First-principles data

r²SCAN run on LiTi2In [I4/mmm] finished: heat of formation = -0.06 eV/atom
HSE06 run on AlSi2P5 [Pmmn] finished: computed bandgap energy = 0.63 eV
r²SCAN run on Hf3Ni2Ru3B2 [Pbam] finished: net spin moment = 0.00 μB per atom
r2SCAN+rVV10 run on BaSrHf2O6 [Pmma] finished: computed bandgap energy = 4.43 eV
r2SCAN+U run on K2CrReO6 [R3] finished: density ρ = 4.79 g cm⁻³
r²SCAN run on K2InBi [C2/c] finished: net spin moment = 0.00 μB per atom
PBEsol+DMFT at 600 K run on MnB2O4 [I-4], double counting: following, kelvin: 600 finished: magnetic-ion character at the poorer band edge in DMFT, set to 0 if gapless or if a wide band determines the gap = 62 %, DMFT average long-lived local moment per Mn atom = 4.9 μ_B
r²SCAN run on FrAtBr [I4/mmm] finished: density ρ = 5.23 g cm⁻³, formation energy ΔE_cp relative to the most competing phases = 3 meV/atom
PBEsol against the same mixture run on CaNi5Si3 [Cmcm], compare: mixture finished: PBEsol decomposition energy ΔE_decomp (compound minus competing-phase mixture) = -2 meV/atom
HSE06 run on LiVI3 [R3c] finished: computed smallest direct band-gap energy E_g,dir = 3.17 eV
r2SCAN+U run on FeHfO3 [Cmcm] finished: density ρ = 9.00 g cm⁻³, formation energy ΔE_cp relative to the most competing phases = 54 meV/atom
r2SCAN+U run on BiCoO3 [Pnma] finished: density ρ = 8.90 g cm⁻³, formation energy ΔE_cp relative to the most competing phases = 101 meV/atom
PBE run on Ba3Co(CN)3 [P6_3/m] finished: density ρ = 4.38 g cm⁻³, formation energy ΔE_cp relative to the most competing phases = -112 meV/atom, cohesive energy per atom = 5.62 eV/atom
r2SCAN+U run on MnTcBr6 [P312] finished: heat of formation = -0.77 eV/atom
DD-r2SCANH with spin-orbit coupling run on TaI3Br [C2/m] finished: DD-r2SCANH minimum direct gap minus fundamental gap = 0.03 eV
the learned potential PET-OMATPES, at its own relaxed structure and not DFT's run on Rb2MnO3 [C2/c] finished: volume V after geometry optimisation with a machine-learned force field = 17.29 Å³/atom, MLIP formation energy (MLIP-relaxed structures) = -1.852 eV/atom, MLIP energy above competing phases (MLIP-relaxed structures) = 51 meV/atom